1. NiHfCl6 (P-31c): r²SCAN+U+rVV10 average on-site harmonic force constant for nickel 109 N/m, average on-site harmonic force constant for hafnium 242 N/m, average on-site harmonic force constant for chlorine 94 N/m
2. Al2BiSb (I-42d): r²SCAN hole Fröhlich polaron binding energy 4 meV, Fröhlich polaron binding energy Ep (electron) 2 meV